Simulation summary

one adsorbed Mn atom on an Mo(211) substrate by transition-state theory on r2SCAN+rVV10 (remark: this method missed its lab check on barriers; a lower route may have been missed; the slab's magnetism may be an artefact; the prefactor is assumed, and may be tenfold off) → single-path rate of place exchange between adatom and surface atom at 25 °C 1.4e-17 s⁻¹, single-path rate of place exchange between adatom and surface atom at 100 °C 1.1e-11 s⁻¹, single-path rate of place exchange between adatom and surface atom at 250 °C 5.5e-05 s⁻¹, single-path rate of place exchange between adatom and surface atom at 400 °C 0.29 s⁻¹
one adsorbed Mg atom on an Pd(100) substrate by transition-state theory on r2SCAN+rVV10 with PBEsol's prefactor (remark: this method missed its lab check on barriers; the slab's magnetism may be an artefact; the prefactor is assumed, and may be tenfold off) → single-path rate of place exchange between adatom and surface atom at 25 °C 7e-07 s⁻¹, single-path rate of place exchange between adatom and surface atom at 100 °C 0.0044 s⁻¹, single-path rate of place exchange between adatom and surface atom at 250 °C 92 s⁻¹, single-path rate of place exchange between adatom and surface atom at 400 °C 23000 s⁻¹
a single Co adatom on Ta(110) with Pd in a quarter of its top layer by transition-state theory on RPBE with r2SCAN+rVV10's prefactor (remark: not checked against measurements; functionals disagree on its spin; the added element's arrangement is assumed; the prefactor is assumed, and may be tenfold off) → single-path rate of place exchange between adatom and surface atom at 25 °C 0.034 s⁻¹, single-path rate of place exchange between adatom and surface atom at 100 °C 23 s⁻¹, single-path rate of place exchange between adatom and surface atom at 250 °C 37000 s⁻¹, single-path rate of place exchange between adatom and surface atom at 400 °C 2.2e+06 s⁻¹
one adsorbed Hf atom on an Rh(100) substrate by transition-state theory on RPBE with r2SCAN+rVV10's prefactor (remark: the same calculation in r2SCAN+rVV10 missed its lab check on barriers; the prefactor is assumed, and may be tenfold off) → single-path rate of place exchange between adatom and surface atom at 25 °C 6.5e-10 s⁻¹, single-path rate of place exchange between adatom and surface atom at 100 °C 1.3e-05 s⁻¹, single-path rate of place exchange between adatom and surface atom at 250 °C 1.1 s⁻¹, single-path rate of place exchange between adatom and surface atom at 400 °C 560 s⁻¹